DFT results

α-cristobalite SiO2(101) with 4.9 single silanols per nm², reaction O-MoCl4* + H2O2 → O-MoCl3(OOH)* + HCl (co-reactant's ligand exchange; following O-H* + MoCl5 → O-MoCl4* + HCl; the grafted Mo is bonded to one O of the surface), 1.63 nm² cell by transition-state theory on RPBE//r2SCAN+rVV10 (remark: r2SCAN+rVV10 missed its lab check on barriers; a lower path may exist; the saddle may be that of another motion) → common logarithm of the barrier-crossing frequency per free site, in s⁻¹, from the gas at 1 Torr and 100 °C -5.1, common logarithm of the barrier-crossing frequency per free site, in s⁻¹, from the gas at 1 Torr and 200 °C -3.7, common logarithm of the barrier-crossing frequency per free site, in s⁻¹, from the gas at 1 Torr and 300 °C -2.8, common logarithm of the barrier-crossing frequency per free site, in s⁻¹, from the gas at 1 Torr and 400 °C -2.1, lg(k/s⁻¹), adsorbed state → TS, at 100 °C 5.4, lg(k/s⁻¹), adsorbed state → TS, at 200 °C 7.2
Ge(111), with one H on each top Ge atom, etch step (*Ge)3Ge(NH2) + HF(g) → (*Ge)2GeF(NH2) + *GeH (HF breaking the Ge-Ge back bond), 1.25 nm² cell by transition-state theory on RPBE//r2SCAN+rVV10 (remark: r2SCAN+rVV10 missed its lab check on barriers; a higher saddle may lie on the way; a lower path may exist) → log10 of the gas-surface reaction rate per open site in s⁻¹ at 1 Torr and 25 °C, gas phase as the initial state -30.7, log10 of the gas-surface reaction rate per open site in s⁻¹ at 1 Torr and 250 °C, gas phase as the initial state -16.3, log10 of the gas-surface reaction rate per open site in s⁻¹ at 1 Torr and 600 °C, gas phase as the initial state -8.6, log10 of the rate coefficient in s⁻¹ for crossing the activation barrier from the adsorbed state, 25 °C -25.9, log10 of the rate coefficient in s⁻¹ for crossing the activation barrier from the adsorbed state, 250 °C -9.3, log10 of the rate coefficient in s⁻¹ for crossing the activation barrier from the adsorbed state, 600 °C -0.3